| Crystal | Symmetry | System | Functional | Remark | Conduction band minimum below the vacuum level [eV] |
|---|---|---|---|---|---|
| ordered Mg₀.₅Zn₀.₅Se | - | (112̄0)-oriented film, ca. 10 Å thick, outermost selenium exchanged for oxygen | DFT-PBEsol | - | 3.70 |
| SbVC2 | R3m | sheet, 1 layer | PBE+D2 | doubtful | 5.27 |